Simulation summary

ErAu in contact with AlGaN2 (000-1); r2SCAN with HSE06 band edges (remark: this method failed its lab check; 4f levels left out); electron barrier: 1.26 eV; hole barrier: 2.92 eV
MgO (100) (Fm-3m) with a Co2B (110) (I4/mcm) overlayer; r2SCAN+rVV10 (remark: this method failed a lab check: work of separation); work of separation: 1.18 J/m²
film of Ti2AlN (0001) (P6_3/mmc) on LaNbO4 (22-1) (C2/c); r2SCAN+rVV10 with HSE06 band edges (remark: this method failed a lab check: a barrier's change between two metals on one substrate); electron barrier: 1.11 eV; hole barrier: 4.15 eV
Td-WTe2 contact to 1L InSe; r2SCAN+rVV10; unrelaxed work of separation: 0.243 J/m²; spacing: 3.316 Å; work function of the contact: 4.579 eV; change of vacuum level on adding the sheet: 0.080 eV
La2Hf2O7 (110) (Fd-3m) with a CuGaS2 (110) (I-42d) overlayer; r2SCAN+rVV10; work of separation: 0.78 J/m²; shortest distance across: 1.86 Å; interface dipole: 1.55 eV
BaTiO3 (11-20) (R3m) on an AlAs (110) (F-43m) substrate; r2SCAN+rVV10 with HSE06 band edges; valence offset (film less substrate): -3.56 eV; conduction offset (film less substrate): -1.88 eV
P-3m1 HfS2(0001) on C2/c ZnSiO3(110); r2SCAN+rVV10; work of separation: 0.46 J/m²; shortest distance across: 2.07 Å; interface dipole: -0.19 eV
Pbcn Mo2C(010) on Pmc21 AlInN2(010) [wurtzite (10-10)]; r2SCAN+rVV10; shortest distance across: 1.95 Å; interface dipole: 0.58 eV